Computed values

| Crystal | Symmetry | System | Functional | Result |
|---|---|---|---|---|
| tetragonal Sc₂O₂Te | I4/mmm | - | QSGW | theoretical VBM–CBM gap 1.16 eV |
| Ba3HfSnSe4S3 | P63 | - | r²SCAN+rVV10 | crystal density 5.03 g/cm^3; energy above the lowest-energy combination of other phases 41 meV/atom; energy of cohesion 4.88 eV atom⁻¹ |
| tetragonal CuHgBeAlTe₄ | I-4 | - | r²SCAN+rVV10 | shear modulus of elasticity 26 GPa; E 67 GPa |
| orthorhombic BeAl₂SiO₆ | Pna2₁ | - | DFT-r2SCAN | shear modulus of elasticity 169 GPa; E 413 GPa |
| orthorhombic Ru₂Pt₃Au₂ | Pnma | - | DFT-r2SCAN | crystal density 18.20 g/cm^3; energy above the lowest-energy combination of other phases 53 meV/atom; energy of cohesion 5.18 eV atom⁻¹; density of states at the Fermi level 0.83 per eV per atom |
| orthorhombic Li₂PaI₆ | Pnma | - | DFT-HSE06 | theoretical VBM–CBM gap 3.23 eV |
| Li2Mg2SbAs | I-42d | - | HSE06 with spin-orbit coupling | theoretical VBM–CBM gap 1.58 eV |
| monoclinic MnGa₆ | P2₁/m | - | DFT-r2SCAN | crystal density 6.41 g/cm^3; energy above the lowest-energy combination of other phases 104 meV/atom; energy of cohesion 2.89 eV atom⁻¹; density of states at the Fermi level 0.38 per eV per atom |
| monoclinic CaAl₄SiN₆ | P2₁ | - | DFT-r2SCAN | total magnetic moment per atom 0.00 Bohr magnetons per atom |
| tetragonal Ba₂HfO₄ | I4/mmm | face: (0 0 1) | DFT-r2SCAN | surface energy weighted by Wulff facet area fractions 0.85 J/m2; Wulff area fraction of the main facet family 44 %; equilibrium crystal shape (ECS) flatness 1.6; degree of elongation of the equilibrium particle shape 1; Wadell sphericity of the Wulff polyhedron 0.86; nanoparticle formation energy (size 5 nm) -3.298 eV atom⁻¹ |
| monoclinic K₂Os₂O₉ | P2₁ | - | DFT-HSE06 | theoretical smallest direct band-gap energy Eg,dir 2.71 eV |
| hexagonal ordered AcAs₀.₂P₀.₈ | P6₃/mmc | - | DFT-HSE06 | theoretical smallest direct band-gap energy Eg,dir 0.74 eV |